Relaxed structures from a DFT study of S substituting for Mo at the coincidence interface of tetragonal MoSi2(110) with β-Si3N4(0001)

They can include metastable forms and reference structures, such as a clean host or a free molecule. Learned potentials proposed many of the starting structures, and made any amorphous part.

A slab (Mo17N32SSi60), relaxed in r2SCAN with the first 23 atoms held:
110
Lattice="6.7653 3.9183 0 -6.7868 3.9183 0 0 0 36.77" pbc="T T F"
N -0.237 2.461 15.292
N -4.623 2.764 15.269
Si 3.913 4.116 15.349
N -2.154 6.42 15.278
Si 1.504 2.248 15.356
Si 1.093 5.274 15.412
N 2.167 3.876 15.477
N 2.047 1.276 16.677
Si -4.085 3.576 16.692
N 4.467 5.071 16.654
Si -1.153 2.476 16.771
N -2.33 3.887 16.775
N 0.05 5.395 16.824
Si -1.728 5.633 16.766
Si 1.743 1.267 18.424
Si 4.189 4.919 18.395
Si -0.14 4.968 18.615
Si -2.494 3.752 18.793
Mo 1.912 6.416 18.927
Mo -0.333 2.449 19.139
Si 2.005 3.74 19.099
Si 6.443 3.812 19.066
Mo -2.563 6.351 19.054
S 2.032 3.14 5.041
N 1.066 3.971 6.362
N -0.497 1.684 6.75
Si 1.136 2.26 6.701
N -5.013 2.894 6.73
N -1.151 6.405 6.755
Si 0.668 5.592 6.869
Si 5.501 4.114 7.042
N -2.435 3.842 7.929
Si -4.265 3.676 7.978
N 1.949 1.49 8.059
Si -1.427 2.419 8.128
N 4.45 4.8 8.185
Si -1.612 5.393 8.174
N 0.053 5.076 8.405
Si 1.425 2.26 9.546
N -0.356 2.405 9.536
N -4.65 2.852 9.544
N 2.16 3.854 9.6
Si 3.887 3.977 9.597
N -2.166 6.297 9.571
Si 1.143 5.28 9.67
N 1.913 1.382 10.986
Si -1.322 2.411 11.001
Si -4.131 3.686 10.978
N -2.359 3.849 10.984
N 4.425 4.875 11.004
Si -1.631 5.463 11.027
N 0.13 5.315 11.096
Si 1.45 2.244 12.448
N -0.317 2.41 12.432
N -4.621 2.834 12.435
N -2.127 6.349 12.447
N 2.165 3.867 12.503
Si 3.927 4.05 12.465
Si 1.121 5.304 12.517
N 1.954 1.381 13.883
Si -1.289 2.442 13.89
Si -4.11 3.68 13.869
N -2.345 3.872 13.93
N 4.435 4.926 13.88
N 0.12 5.309 13.948
Si -1.64 5.499 13.896
Si -3.728 3.095 21.123
Si 3.068 1.778 21.207
Si 5.296 3.09 21.205
Si 0.799 5.724 21.202
Mo 0.808 0.472 21.289
Si -1.467 1.789 21.251
Si 0.805 3.096 21.253
Mo -1.461 4.402 21.274
Mo 3.047 4.419 21.295
Si 1.933 1.135 23.491
Mo -0.325 2.437 23.523
Mo 4.186 2.448 23.516
Si -2.577 3.758 23.454
Si 1.942 3.76 23.469
Si 6.459 3.755 23.463
Si -0.345 5.049 23.478
Si 4.178 5.054 23.504
Mo 1.925 6.366 23.525
Si -1.448 1.805 25.745
Si 3.079 1.788 25.74
Si 0.796 3.103 25.744
Si 5.321 3.085 25.738
Mo 0.809 0.491 25.775
Si -3.718 3.096 25.764
Mo -1.457 4.405 25.755
Mo 3.062 4.399 25.776
Si 0.803 5.714 25.765
Si 1.92 1.132 28.019
Mo -0.333 2.462 28.003
Si 1.952 3.758 28.023
Si 6.464 3.765 28.022
Si 4.173 5.043 28.021
Mo -2.582 6.346 28.002
Mo 1.925 6.363 28.05
Si -2.555 3.769 28.066
Si -0.36 5.039 28.059
Mo 0.783 0.538 30.184
Si -1.432 1.765 30.217
Si 3.052 1.821 30.212
Si 0.817 3.068 30.214
Si 5.304 3.123 30.216
Mo 3.089 4.351 30.185
Si -3.778 3.058 30.328
Si 0.865 5.751 30.327
